DFT-HSE06 gives a vacant Al site near the interface of SiO<sub>2</sub> on both polar faces of Al<sub>0.25</sub>Ga<sub>0.75</sub>N (depth 1.4 Å in Al<sub>0.25</sub>Ga<sub>0.75</sub>N, interface 2 = N-polar (000-1) Al<sub>0.25</sub>Ga<sub>0.75</sub>N meeting SiO<sub>2</sub>, 4 N nearest neighbours) (remark: one site in one model; this method missed its lab check) a (-2/-3) charge transition level above the VBM of amorphous SiO<sub>2</sub> of 3.88 eV and a thermodynamic transition level (-2/-3), energy below the conduction band minimum of amorphous SiO<sub>2</sub> of 3.60 eV.
DFT-HSE06 gives interstitial oxygen near the interface between amorphous La<sub>2</sub>O<sub>3</sub> and the underlying amorphous SiO<sub>2</sub> (5.3 Å from interface 1 in a-La<sub>2</sub>O<sub>3</sub>, coordinated by 3 La and 1 O in the +2 charge state and by 4 La in the -2 charge state) (remark: one site in one model; a metastable level; this method missed its lab check) a (+1/0) charge transition level above the VBM of amorphous SiO<sub>2</sub> of 2.86 eV and a thermodynamic transition level (+1/0), energy below the conduction band minimum of amorphous SiO<sub>2</sub> of 4.62 eV.
DFT-HSE06 gives Mg on Hf's site near the interface of monoclinic HfO2(001) on amorphous SiO2 (site 1.2 Å inside monoclinic HfO<sub>2</sub>, counted from interface 2, coordinated to 7 O) (remark: one site in one model; a metastable level; involves a charge at which the stack's own anions bond to each other; this method missed its lab check) a (+1/0) charge transition level above the VBM of amorphous SiO<sub>2</sub> of 1.73 eV and a thermodynamic transition level (+1/0), energy below the conduction band minimum of amorphous SiO<sub>2</sub> of 5.74 eV.